First-principles data

compound; space group; case; theory; remark; residual (zero-temperature) resistivity [micro-ohm cm]; residual electrical resistivity normalized by defect concentration [μΩ cm per % of sites]
NiSi2; Fm-3m; vacancies created by randomly removing Si atoms, 5.8 per 100 lattice sites, or 9% of the Si sites, atoms at rest, averaged over directions; PBEsol + Kubo-Greenwood; not checked against measurements; 73.9; 13